* lithium niobate-type magnesium metatitanate, titanium-on-magnesium antisite defect: r²SCAN with HSE06 band edges unpaired electrons (charge +2) 0.00, unpaired electrons (charge +1) 1, unpaired electrons (charge 0) 2, unpaired electrons (charge -1) 3
* C18H15CrNO3 (space group P-1), chlorine replacing oxygen, Wyckoff site 2i, x = 0.41, y = 0.1, z = 0.03: r²SCAN+rVV10 with HSE06 band edges unpaired electrons (charge +1) 0.00, unpaired electrons (charge 0) 1, unpaired electrons (charge -1) 0.00
* NaW2O5(AsO4) (space group P212121), As vacancy: r²SCAN with HSE06 band edges (remark: further charges may be stable) unpaired electrons (charge +1) 0.00, unpaired electrons (charge 0) 1, unpaired electrons (charge -1) 2, unpaired electrons (charge -5) 0.00
* Ba3InSe4Br (space group I4/mcm), vacant barium site, 8h site at (0.15, 0.65, 0): r²SCAN+rVV10 with HSE06 band edges (remark: further charges may be stable) unpaired electrons (charge +2) 0.00, unpaired electrons (charge 0) 0.00, unpaired electrons (charge -1) 1, unpaired electrons (charge -2) 0.00